First-principles data

[r2SCAN+rVV10 on rescaled rev-vdW-DF2 geometries] single boron atom substituted into the ruthenium lattice 4.6 Å beneath the (10-10) face (remark: the same calculation in rev-vdW-DF2 missed its lab check on pure metals): substitution energy (B taken from gaseous BH3 minus 3/2 H2, Ru returned to solid Ru) = 1.05 eV
[HSE06//r2SCAN+rVV10] bare InP(110) following fluorine adsorption, 10.9 × 10¹⁴ cm⁻² F added, removal of one surface atom as In(g), 1.47 nm² slab cell (remark: not checked against measurements; a rebuilt layer, which a real surface needn't reach; an upper bound): removal energy (at the easiest site found, with any ligands taken from the surface) = 4.81 eV